Computed values

dissociation of adsorbed N2H4 into adsorbed NH2NH and H on NH-precovered Mo(110) (7.1 NH per nm²), lateral cell area: 1.12 nm² by optB88-vdW//rev-vdW-DF2 (remark: the same calculation in rev-vdW-DF2 missed its lab check on clean surfaces' barriers; the layer rearranges into a lower form than its reference; the layer has a lower arrangement that the search missed; the layer rearranges into a higher form than its reference, and a lower one may exist; the search may have missed a lower arrangement of the layer) => reverse activation barrier from the separately adsorbed products 1.84 eV